Computed values

When a Sn atom occupying a Hf lattice site (Sn_Hf) in trigonal Ba3ScHf2O9 [P-3m1] (1 in 4) is calculated with DFT-r2SCAN, the cell length a is 5.900 Å, the lattice parameter c is 7.234 Å, the ⟨d⟩ from the doped site to its 6 NNs is 2.067 Å and the per-atom volume change ΔV/V_0 is -0.561 %.